Calculated properties

## a 5-layer stack of WSe2 in AbA BcB CbC AcA CbC stacking, sites lettered from the bottom, anions in capitals
rev-vdW-DF2 results
remark: not checked against measurements
spacing between the facing atomic planes of layers 1 and 2 (from the bottom): 3.185 Å
spacing between the facing atomic planes of layers 2 and 3 (from the bottom): 3.177 Å
spacing between the facing atomic planes of layers 3 and 4 (from the bottom): 3.187 Å
spacing between the facing atomic planes of layers 4 and 5 (from the bottom): 3.187 Å

## a stack of WSe2, MoSe2 and WSe2 (bottom to top) in AbA BcB CbC stacking, sites lettered from the bottom, anions in capitals, strained to a common lattice
r2SCAN+rVV10 results
remark: not checked against measurements
spacing between the facing atomic planes of layers 1 and 2 (from the bottom): 3.261 Å
spacing between the facing atomic planes of layers 2 and 3 (from the bottom): 3.258 Å

## 4-layer stack of BN in Ab Bc Cb Ac stacking, stacking sequence read from the bottom up, capital letters denote anions
rev-vdW-DF2 results
remark: not checked against measurements
spacing between the facing atomic planes of layers 1 and 2 (from the bottom): 3.274 Å
spacing between the facing atomic planes of layers 2 and 3 (from the bottom): 3.280 Å
spacing between the facing atomic planes of layers 3 and 4 (from the bottom): 3.274 Å

## stack of MoS2, WS2 and WS2 (bottom to top) in AbA BaB CbC stacking, sites labeled bottom to top, uppercase for anions and lowercase for cations, strained to the same lattice parameter
optB86b-vdW results
remark: not checked against measurements
spacing between the facing atomic planes of layers 1 and 2 (from the bottom): 3.067 Å
spacing between the facing atomic planes of layers 2 and 3 (from the bottom): 3.069 Å